Simulation summary

When CdZn2S3 in Cc is calculated with TASK, the calculated offset of the lowest direct gap above the band gap from the TASK meta-GGA is 0.00 eV. We ran TASK on PtGeSe in Pca21 and found that its calculated offset of the lowest direct gap above the band gap from the TASK meta-GGA is 0.60 eV. We ran TASK on AgIn5Se4S4 in P-42m and found that its calculated offset of the lowest direct gap above the band gap from the TASK meta-GGA is 0.19 eV. We ran TASK on K2LiInAs2 in Cmce and found that its calculated offset of the lowest direct gap above the band gap from the TASK meta-GGA is 0.03 eV. We ran TASK on CaCdZn2Se4 in I-42m and found that its calculated offset of the lowest direct gap above the band gap from the TASK meta-GGA is 0.00 eV. We ran TASK on CuAl3Sb2Te2 in P-4m2 and found that its calculated offset of the lowest direct gap above the band gap from the TASK meta-GGA is 0.03 eV. When Ag3SbS4 in Pmn21 is calculated with TASK, the calculated offset of the lowest direct gap above the band gap from the TASK meta-GGA is 0.00 eV. When Hf2TiO6 in Pbcn is calculated with TASK, the calculated offset of the lowest direct gap above the band gap from the TASK meta-GGA is 0.01 eV. We ran TASK on Ra3CdO4 in R-3c and found that its calculated offset of the lowest direct gap above the band gap from the TASK meta-GGA is 0.00 eV. When LiGaSe2 in I-42d is calculated with TASK, the calculated offset of the lowest direct gap above the band gap from the TASK meta-GGA is 0.00 eV. When monoclinic hafnia is calculated with TASK, the calculated offset of the lowest direct gap above the band gap from the TASK meta-GGA is 0.07 eV. We ran TASK on stibnite (antimony sulfide) in Pnma and found that its calculated offset of the lowest direct gap above the band gap from the TASK meta-GGA is 0.04 eV. When ordered Mg0.75Hg0.25O in Pmn21 is calculated with TASK, the calculated offset of the lowest direct gap above the band gap from the TASK meta-GGA is 0.06 eV. When InAl2N3 in Cmc21 is calculated with TASK, the calculated offset of the lowest direct gap above the band gap from the TASK meta-GGA is 0.00 eV. When BaSn2O3 in C2/c is calculated with TASK, the calculated offset of the lowest direct gap above the band gap from the TASK meta-GGA is 0.46 eV. We ran TASK on KScS2 in R-3m and found that its calculated offset of the lowest direct gap above the band gap from the TASK meta-GGA is 0.60 eV. We ran TASK on Mg2HgTe3 in Cc and found that its calculated offset of the lowest direct gap above the band gap from the TASK meta-GGA is 0.00 eV. We ran TASK on SrCu2GeS4 in P3221 and found that its calculated offset of the lowest direct gap above the band gap from the TASK meta-GGA is 0.24 eV. We ran TASK on stannite Cu2CdSiTe4 in I-42m and found that its calculated offset of the lowest direct gap above the band gap from the TASK meta-GGA is 0.08 eV. When lithium metagermanate in Cmc21 is calculated with TASK, the calculated offset of the lowest direct gap above the band gap from the TASK meta-GGA is 0.13 eV. When ordered In0.75Al0.25N in Cm is calculated with TASK, the calculated offset of the lowest direct gap above the band gap from the TASK meta-GGA is 0.00 eV. We ran TASK on ordered In0.5Al0.5P in P-4m2 and found that its calculated offset of the lowest direct gap above the band gap from the TASK meta-GGA is 0.44 eV. We ran TASK on wurtzite magnesium telluride and found that its calculated offset of the lowest direct gap above the band gap from the TASK meta-GGA is 0.01 eV. When Sr2MgWO6 in I4/m is calculated with TASK, the calculated offset of the lowest direct gap above the band gap from the TASK meta-GGA is 0.02 eV.